Calculations on intermetallic V$_{4}$NiGa(100) [Cmmm] (d$_{slab}$ = 3.9 Å) with HISS yield a theoretical bandgap energy of 0.0 eV.
With DFT-LDA, we obtain for the (101) surface of AuGaSe2 [P42/m] (4.4 Å film) a theoretical bandgap energy of 1.9 eV.
Calculations on LaCu$_{2}$AsP [Cmcm] with mBEEF yield a theoretical bandgap energy of 0.0 eV.
Calculations on Pd$_{2}$AsTe(11-20) [P-6m2] (d$_{slab}$ = 4.0 Å) with HSE06 hybrid DFT yield a theoretical bandgap energy of 0.0 eV.